First-principles data

When orthorhombic Fe15Ge in Cmmm, #65 is calculated with r2SCAN, the average Bader volume of Fe is 11.6 Å³ and the average Bader volume of Ge is 14.7 Å³.
When monoclinic As2SeS2 in P21/c, #14 is calculated with r2SCAN+rVV10, the average Bader volume of As is 19.7 Å³, the average Bader volume of Se is 27.3 Å³ and the average Bader volume of S is 26.9 Å³.
We ran r2SCAN on orthorhombic La3Cu9Ga2 in Immm, #71 and found that its average Bader volume of La is 21.1 Å³, its average Bader volume of Cu is 16.2 Å³ and its average Bader volume of Ga is 16.7 Å³.
When MgAl4VO8 in R3m is calculated with r2SCAN+U, the average Bader volume of Mg is 4.9 Å³, the average Bader volume of Al is 3.4 Å³, the average Bader volume of V is 9.2 Å³ and the average Bader volume of O is 13.3 Å³.